PBEsol predicts that a Si(Ge) center (site 3 of 3) in orthorhombic ZrCo6Ge6 (Immm, No. 71) (1 in every 12 substituted) has a substitutional energy of -0.65 eV.